According to r2SCAN meta-GGA, Na2PbSnCl6 (R3, rhombohedral) (-3% [0001] uniaxial strain) has a unit-cell parameter a of 7.358 angstrom, a c lattice constant of 18.11 angstrom, a density of 3.430 g cm⁻³, a mean nearest-neighbour distance of 2.729 angstrom, a distance from chlorine to the closest atom in its first coordination shell of 2.702 angstrom and a longest center-to-vertex distance in the Cl coordination polyhedron of 3.055 angstrom. At the r2SCAN meta-GGA level, Ba2Tl2O5 (Ima2, orthorhombic) (-1.2% (001) biaxial strain) shows a unit-cell parameter a of 17.00 angstrom, a cell length b of 6.208 angstrom, a c lattice constant of 6.151 angstrom, a density of 7.812 g cm⁻³, a mean nearest-neighbour distance of 2.263 angstrom and a distance from barium to the closest atom in its first coordination shell of 2.637 angstrom. At the r2SCAN meta-GGA level, Ta7Mo (Cmmm) shows a unit-cell parameter a of 6.582 angstrom, a cell length b of 13.15 angstrom, a c lattice constant of 3.273 angstrom, a density of 15.98 g cm⁻³ and a mean nearest-neighbour distance of 2.816 angstrom. At the r2SCAN meta-GGA level, Ba3CaSe4 (P4/mmm, tetragonal) shows a unit-cell parameter a of 4.611 angstrom, a c lattice constant of 12.94 angstrom, a density of 4.633 g cm⁻³ and a mean nearest-neighbour distance of 3.141 angstrom. At the HSE06 hybrid DFT level, Mg4STe3 (Pmn21, orthorhombic) shows a unit-cell parameter a of 8.873 angstrom, a cell length b of 7.676 angstrom, a c lattice constant of 7.186 angstrom, a density of 3.475 g cm⁻³, a mean nearest-neighbour distance of 2.589 angstrom and an average bond length from S to its 4 closest atoms of 2.476 angstrom. According to r2SCAN meta-GGA, WRu2Ni (P4/mmm, tetragonal) has a unit-cell parameter a of 3.821 angstrom, a c lattice constant of 3.643 angstrom, a density of 13.88 g cm⁻³, a mean nearest-neighbour distance of 2.640 angstrom, a distance from ruthenium to the closest atom in its first coordination shell of 2.640 angstrom and a longest center-to-vertex distance in the Ru coordination polyhedron of 2.702 angstrom. According to r2SCAN meta-GGA, Ag3AsSe4 (P-43m, cubic) has a unit-cell parameter a of 5.935 angstrom, a density of 5.676 g cm⁻³ and a mean nearest-neighbour distance of 2.484 angstrom. At the r2SCAN meta-GGA level, BaAu2SnTe4 (I222, orthorhombic) shows a unit-cell parameter a of 7.384 angstrom, a cell length b of 8.647 angstrom, a c lattice constant of 8.927 angstrom, a density of 6.760 g cm⁻³ and a mean nearest-neighbour distance of 2.763 angstrom.